According to r2SCAN+rVV10 with HSE06 band edges, N on S's site in SiSeS (space group Cmmm) (in the growth that favours it most) (remark: further charges may be stable) has a formation energy with Fermi level at valence band top (charge +1) of 3.32 eV, a formation energy with Fermi level at valence band top (charge 0) of 2.59 eV and a formation energy with Fermi level at valence band top (charge -1) of 3.87 eV.

At the DFT-r2SCAN level, the (11-2) surface of AgSbAsO6 (space group No. 15) (O termination above O and O, from the bulk band edges) shows an electron affinity of 6.92 eV.

At the DFT-HSE06 level, Mg on Nd's site in Nd2Ti2O5S2 (space group I4/mmm) (remark: further charges may be stable; 4f levels left out) shows a transition level above valence band (0/-1) of 0.02 eV and a transition level below conduction band (0/-1) of 2.01 eV.

According to DFT-r2SCAN, the (110) surface of ordered CuIn0.5Al0.5S2 (space group No. 82) (CuInS2 termination above S, from the bulk band edges) has an electron affinity of 4.18 eV.

At the DFT-HSE06 level, Ni on the Mg site in ordered Mg0.25Cd0.5Zn0.25Se (space group No. 82) shows a transition level above valence band (0/-1) of 2.07 eV and a transition level below conduction band (0/-1) of 0.15 eV.

At the DD-RSH-CAM level, Li on the Mg site in spinel MgSc2Se4 (space group No. 227) (remark: further charges may be stable) shows a transition level above valence band (+1/-1) of 0.31 eV and a transition level below conduction band (+1/-1) of 2.17 eV.

At the DFT-HSE06 level, the (11-1) surface of ordered CuGa0.5Al0.5SeS (space group No. 5) (Cu termination above Se, from the bulk band edges) shows an electron affinity of 3.53 eV.

At the DFT-r2SCAN level, the (011) surface of orthorhombic CsReO4 (Cs termination above O) shows a filled surface states above valence top of 0.13 eV and a tensile surface stress averaged over directions of 0.0 N/m.